{"formula": "In dangling bond (backed by two P and one O) with Si in place of the In near the interface of HfO2 on In-terminated InP(001)", "case": "in InP, 1.0 Å from the lower cation-terminated InP(001)/HfO2 interface (no. 2)", "xc": "HISS", "remark": "one site in one model; shallow levels aren't counted", "stable charge across the gap of InP [e]": 2}